Computed values

compound  space group  system  theory  remark  formation enthalpy [eV]
Al6Sr5  P-6m2  neutral V_Sr defect (16-fold site), Al-rich case, periodic cell with 33 atoms  r2SCAN-L  doubtful: it includes the strain energy of another functional's geometry  0.7